First-principles data

ordered ScAl1.5In0.5Te4 [C2/m] was studied in BEEF-vdW (remark: doubtful: it includes the strain energy of another functional's geometry), where its enthalpy of mixing ΔH_mix from the Imma end members ScIn2Te4 and ScAl2Te4 equals 3.681 meV/atom.

AgAuSn2 [Pnnm] was studied in DFT-r2SCAN, where its electronic density of states near the Fermi level (within about 0.4 eV) equals 0.335 states/eV per atom and its enthalpy of mixing ΔH_mix from the P63/mmc end members AuSn and AgSn equals -12.81 meV/atom.

Within DFT-r2SCAN, a Sr2In3Bi2(110) slab [C2/m] (14.2 Å thin film) (remark: doubtful: this method may have relaxed the cell to another structure than the given one) is found to have a workfunction of 3.4 eV.

Within DFT-PBEsol, a neutral V_Sn center in CaIrSn [P31m] (periodic cell with 27 atoms) is found to have an electronic density of states near the Fermi level (within about 0.4 eV) of 0.472 states/eV per atom.

A Sn_Au center in A15 Ta3Au (1/16 substitution) was studied in DFT-r2SCAN, where its electronic density of states near the Fermi level (within about 0.4 eV) equals 1.030 states/eV per atom.

PdPtGe [I-4m2] was studied in PBEsol+DMFT, where its largest paramagnetic-state d-shell local moment at long times equals 0.000 Bohr magnetons, its highest instantaneous on-site magnetic moment of the d electrons equals 0.755 Bohr magnetons and its quasiparticle mass enhancement equals 1.011.

A neutral Mn vacancy in MnAgAl2 [P4/mmm] (32-atom cell) was studied in vdW-DF2, where its electronic density of states near the Fermi level (within about 0.4 eV) equals 0.448 states/eV per atom, its spin polarization near E_F equals -19.95 %, its total magnetization of the cell equals 14.32 Bohr magnetons and its highest spin moment of any atom equals 2.370 Bohr magnetons.

The (11-20) surface of CoNiCu4 [P3m1] (7.5 Å film) was studied in EAM (force field), where its surface energy σ equals 1.9 J/m2.

Within rSCAN, a 2D sheet of InS is found to have a harmonic average of the effective mass of holes over crystal directions of 3.977 m₀.

Ce4Pd8CuPtGa6 [I-42m] was studied in DFT-PBEsol, where its magnetic moment per atom equals 0.1 Bohr magnetons per atom.

Pd substituting for Fe in Fe2B [I4/mcm] (1 in 16) was studied in SOGGA, where its electronic density of states near the Fermi level (within about 0.4 eV) equals 0.805 states/eV per atom, its spin polarization near E_F equals -13.15 %, its total magnetization of the cell equals 26.27 Bohr magnetons and its highest spin moment of any atom equals 1.935 Bohr magnetons.

Within DFT-r2SCAN, a neutral V_Mg center (site 1 of 3) in Mg9LaY2 [C2/m] (periodic cell with 36 atoms) is found to have a mean outward displacement of first-shell atoms from the defect site of -0.092 angstrom and a maximum change in position of a host atom of 0.103 angstrom.